Calculations on WCoCuAl (space group #25) with DFT-PBEsol yield an average DOS within approximately ±0.2 eV of the Fermi level of 0.552 states/eV per atom and an average band velocity magnitude at EF of 3.659 10⁵ m/s.

Calculations on SnSi4Ge5 (space group #119) (uniaxially strained by +2% along [001], zero transverse strain) with DFT-PBEsol yield an E_strained − E_unstrained of 3.262 meV per atom and a uniaxial normal stress (compression negative) of 2.432 GPa.